With r2SCAN meta-GGA, we obtain for CeSr₂O₄ [Pbam] an enthalpy of formation of -3.33 eV/atom. With r2SCAN meta-GGA, we obtain for Cr₂Sr₆Li₂ON₈ [P-1] an enthalpy of formation of -1.24 eV/atom.